| Crystal | Symmetry | Case | experiment | Functional | Remark | Result |
|---|---|---|---|---|---|---|
| Hf$_{0.5}$Zr$_{0.5}$O$_{2}$:(Zn,W) in the polar Pca2₁ phase, on 6.25% and 6.25% of cation sites respectively | - | fully relaxed, single Hf$_{14}$Zr$_{14}$Zn$_{2}$W$_{2}$O$_{64}$ SQS | - | DFT-PBEsol | not checked against measurements | a-axis lattice parameter 5.236 Å; cell length b 5.014 Å; unit-cell edge c 5.047 Å |
| rock salt Al0.75Sc0.25N with As on 8.33% of the anion sites | - | fully relaxed, single Al$_{36}$Sc$_{12}$N$_{44}$As$_{4}$ SQS | - | DFT-r2SCAN | not checked against measurements | a-axis lattice parameter 4.343 Å |
| layered hexagonal (held flat) GaN with Zn on 6.25% of the cation sites and W on 2.08% of the cation sites | - | stress-free, one quasi-random Ga44Zn3WN48 cell | - | DFT-r2SCAN | not checked against measurements | a-axis lattice parameter 3.309 Å; unit-cell edge c 4.760 Å |
| perovskite-phase BaTiO$_{3}$ with 1 yttrium substituted for titanium and 1 hydrogen interstitial for every 8 formula units | - | most stable configuration found, fully relaxed, P1 symmetry, pseudocubic a ≤ b ≤ c | - | r2SCAN+rVV10 | not checked against measurements | cell length a 4.028 Å; unit-cell dimension b 4.066 Å; cell parameter along the c axis 4.134 Å; formula unit volume V$_{fu}$ 67.70 Å³; avg. ∠M–X–M (X = anion linking MX₆ octahedra) 171.0 degrees; largest cell-angle deviation Δθ$_{max}$ from 90° 0.3 degrees |
| polar orthorhombic (Pca21) ZrO2 with Mg on 6.25% of the cation sites and Mo on 6.25% of the cation sites | - | stress-free, one quasi-random Zr28Mg2Mo2O64 cell | - | DFT (LDA) | not checked against measurements | a-axis lattice parameter 5.200 Å; cell length b 4.991 Å; unit-cell edge c 5.017 Å |
| Ca-doped layered hexagonal ZnO (25% of cation sites, layers held flat) | - | in-plane lattice fixed to that of wurtzite (0001) at +3% biaxial strain, one Zn$_{36}$Ca$_{12}$O$_{48}$ special quasirandom structure | - | DFT-PBEsol | not checked against measurements | a-axis lattice parameter 3.466 Å; unit-cell edge c 4.688 Å |
| layered hexagonal AlN alloyed with Mg and Zr (8.33% and 8.33% of the cation sublattice, respectively), flat layers imposed | - | in-plane lattice fixed to that of wurtzite (0001) at +1% biaxial strain, one Al$_{40}$Mg$_{4}$Zr$_{4}$N$_{48}$ special quasirandom structure | - | DFT (LDA) | not checked against measurements | a-axis lattice parameter 3.190 Å; unit-cell edge c 4.381 Å |
| zinc blende GaN with Ca on 25% of the cation sites and Sn on 25% of the cation sites | - | stress-free, one quasi-random Ga24Ca12Sn12N48 cell | - | DFT (LDA) | not checked against measurements | a-axis lattice parameter 4.744 Å |
| layered hexagonal (held flat) Al0.75Sc0.25N with Ca on 8.33% of the cation sites and Zr on 8.33% of the cation sites | - | stress-free, one quasi-random Al28Sc12Zr4Ca4N48 cell | - | DFT-r2SCAN | not checked against measurements | a-axis lattice parameter 3.498 Å; unit-cell edge c 4.385 Å |
| V$_{2}$AlC | P6$_{3}$/mmc | Mn+1AXn-type layered structure | a = 2.91, c = 13.19 Å (MAX phase) | RPBE | - | a-axis length 2.922 Å; unit-cell edge length c 13.225 Å |
| NaCl-type GaN with 25% Mg and 25% Ge substitution on the cation sublattice | - | fully relaxed, single Ga$_{24}$Mg$_{12}$Ge$_{12}$N$_{48}$ SQS | - | r2SCAN+rVV10 | not checked against measurements | a-axis lattice parameter 4.223 Å |
| ZrO$_{2}$:(Mg,Ta) in the polar Pca2₁ phase, on 6.25% and 12.5% of cation sites respectively | - | fully relaxed, single Zr$_{26}$Ta$_{4}$Mg$_{2}$O$_{64}$ SQS | - | DFT (LDA) | not checked against measurements | a-axis lattice parameter 5.194 Å; cell length b 4.984 Å; unit-cell edge c 5.009 Å |
| sphalerite-structure ZnO:(Li,Ga) with 16.7 at.% Li and 16.7 at.% Ga relative to all cations | - | fully relaxed, single Zn$_{32}$Li$_{8}$Ga$_{8}$O$_{48}$ SQS | - | r2SCAN+rVV10 | not checked against measurements | a-axis lattice parameter 4.497 Å |
| vacancy-compensated Lu-doped Pca2₁ HfO$_{2}$, Lu on 6.25% of cation sites and vacancies on 1.56% of O sites | - | (111) film, 0% biaxial strain, one Hf$_{30}$Lu$_{2}$O$_{63}$ SQS | - | DFT (LDA) | not checked against measurements | a-axis lattice parameter 5.184 Å; cell length b 4.987 Å; unit-cell edge c 5.028 Å |
| layered hexagonal GaN alloyed with Zn and Mo (37.5% and 12.5% of the cation sublattice, respectively), flat layers imposed | - | fully relaxed, single Ga$_{24}$Zn$_{18}$Mo$_{6}$N$_{48}$ SQS | - | DFT-r2SCAN | not checked against measurements; an electronic state is unsure | a-axis lattice parameter 3.342 Å; unit-cell edge c 4.783 Å |
| sphalerite-structure GaN:(Li,Hf) with 8.33 at.% Li and 16.7 at.% Hf relative to all cations | - | fully relaxed, single Ga$_{36}$Hf$_{8}$Li$_{4}$N$_{48}$ SQS | - | DFT (LDA) | not checked against measurements | a-axis lattice parameter 4.534 Å |
| NaCl-type ZnO with 8.33% Li and 8.33% Al substitution on the cation sublattice | - | fully relaxed, single Zn$_{40}$Li$_{4}$Al$_{4}$O$_{48}$ SQS | - | DFT (LDA) | not checked against measurements | a-axis lattice parameter 4.180 Å |
| zinc blende Al0.75Sc0.25N with Zn on 8.33% of the cation sites and Hf on 8.33% of the cation sites | - | stress-free, one quasi-random Al28Sc12Hf4Zn4N48 cell | - | DFT-r2SCAN | not checked against measurements | a-axis lattice parameter 4.561 Å |
| perovskite-phase BaZrO$_{3}$ with Sn occupying 6 of the Zr sites in 8 formula units | - | unstressed P4/mmm structure, one quasi-random configuration, a ≤ b ≤ c in pseudocubic notation | - | DFT (LDA) | not checked against measurements; its symmetry isn't settled | cell length a 4.095 Å; unit-cell dimension b 4.095 Å; cell parameter along the c axis 4.114 Å; formula unit volume V$_{fu}$ 69.00 Å³; avg. ∠M–X–M (X = anion linking MX₆ octahedra) 180.0 degrees |
| perovskite BaZrO$_{3}$ supercell of 8 formula units with 2 Zr replaced by Nb and 1 Ba removed | - | lowest-energy config. found, stress = 0, SG R$\bar{3}$m, pseudocubic a ≤ b ≤ c | - | DFT (LDA) | not checked against measurements | cell length a 4.108 Å; unit-cell dimension b 4.108 Å; cell parameter along the c axis 4.108 Å; formula unit volume V$_{fu}$ 69.30 Å³; avg. ∠M–X–M (X = anion linking MX₆ octahedra) 174.5 degrees; largest cell-angle deviation Δθ$_{max}$ from 90° 0.2 degrees |
| anatase TiO2 with 3 P for Ti and 1 Li for Ti in 16 formula units | - | lowest arrangement found, stress-free, space group P1, the ideal anatase cell's axes a ≤ b | - | DFT (LDA) | not checked against measurements | cell length a 3.716 Å; unit-cell dimension b 3.764 Å; cell parameter along the c axis 9.818 Å; formula unit volume V$_{fu}$ 34.29 Å³; largest cell-angle deviation Δθ$_{max}$ from 90° 2.9 degrees |
| zinc blende AlN with Ca on 25% of the cation sites and Sn on 25% of the cation sites | - | stress-free, one quasi-random Al24Ca12Sn12N48 cell | - | DFT (LDA) | not checked against measurements | a-axis lattice parameter 4.680 Å |
| flat-held layered hexagonal GaN containing As substituents on 4.17% of anion sites | - | unstrained Ga$_{48}$N$_{46}$As$_{2}$ supercell | - | DFT (LDA) | not checked against measurements | a-axis lattice parameter 3.301 Å; unit-cell edge c 4.808 Å |
| rutile TiO$_{2}$ with 4 Ti replaced by Mg and 8 by Sb in a supercell of 12 formula units | - | most favorable arrangement found, cell and ions relaxed, space group P42/mnm, axes referred to ideal rutile, a ≤ b | - | r2SCAN+rVV10 | not checked against measurements | cell length a 4.656 Å; unit-cell dimension b 4.656 Å; cell parameter along the c axis 3.087 Å; formula unit volume V$_{fu}$ 33.45 Å³ |